Computed values

electron-attachment-induced fragmentation of vapor-phase SnH<sub>2</sub>Br<sub>2</sub> into SnH<sub>2</sub>Br⁻ and neutral Br; ωB97M-V//ωB97X-D3(BJ) (remark: not checked against measurements); thermochemical threshold energy at 0 K 0.64 eV
Cl-atom loss on electron ionization of gaseous TiCl(NH<sub>2</sub>)<sub>2</sub> (products: Ti(NH<sub>2</sub>)<sub>2</sub>⁺ + Cl + 2 e⁻); B2GP-PLYP-D3(BJ)//ωB97X-D3(BJ) (remark: not checked against measurements); thermochemical threshold energy at 0 K 11.40 eV
gas-phase dissociative ionization e⁻ + ScHEt2 → ScHEt⁺ + C2H5 + 2 e⁻; r2SCAN-D4//ωB97X-D3(BJ) (remark: not checked against measurements); thermochemical threshold energy at 0 K 8.53 eV
the gas-phase dissociative ionization e⁻ + Rh(PF3)3 → Rh(PF3)2 + PF3⁺ + 2 e⁻; r2SCAN-D4//ωB97X-D3(BJ) (remark: not checked against measurements); thermochemical threshold energy at 0 K 12.54 eV
dissociative ionization of gaseous CrO<sub>2</sub>H<sub>2</sub> by electron impact to give rearranged Cr(O)H<sub>2</sub>⁺, neutral O and 2 outgoing electrons; B2GP-PLYP-D3(BJ)//ωB97X-D3(BJ) (remark: not checked against measurements; the double hybrid and the other functionals disagree; spin-contaminated); thermochemical threshold energy at 0 K 14.87 eV
dissociative ionization of gaseous ReO by electron impact to give Re + O⁺ + 2 e⁻; B2GP-PLYP-D3(BJ)//ωB97X-D3(BJ) (remark: not checked against measurements; a ground state's spin is unsure; lacks the spin-orbit correction); thermochemical threshold energy at 0 K 18.72 eV
gas-phase ion-pair formation e⁻ + CoCp(CO)(PH3) → CoCp(CO)⁻ + PH3⁺ + e⁻; B2GP-PLYP-D3(BJ)//ωB97X-D3(BJ) (remark: not checked against measurements; the double hybrid and the other functionals disagree); thermochemical threshold energy at 0 K 11.40 eV
gas-phase dissociative ionization e⁻ + FeCpCl → FeCl⁺ + Cp + 2 e⁻; ωB97M-V//ωB97X-D3(BJ) (remark: not checked against measurements); thermochemical threshold energy at 0 K 11.73 eV